First-principles data

According to r2SCAN molecular dynamics, a recoiling Si atom in Si [Fd-3m] (bonded to 4 Si, 144-atom cell at 0 K, kicked along [0.69 1 -0.38], 54° from pointing at a bonded neighbour, on a line that passes 1.2 Å from the Si atom 4.3 Å ahead) (remark: not checked against measurements; may be too low, as the damage wasn't relaxed; from the kinematics of one head-on collision with a free atom) has a lowest H ion impact energy that can deliver the threshold recoil for any residual damage of 85.2 eV, a lowest He ion impact energy that can deliver the threshold recoil for any residual damage of 26.1 eV, a lowest B ion impact energy that can deliver the threshold recoil for any residual damage of 14.2 eV, a lowest F ion impact energy that can deliver the threshold recoil for any residual damage of 11.8 eV, a lowest Ar ion impact energy that can deliver the threshold recoil for any residual damage of 11.8 eV and a lowest As ion impact energy that can deliver the threshold recoil for any residual damage of 14.4 eV.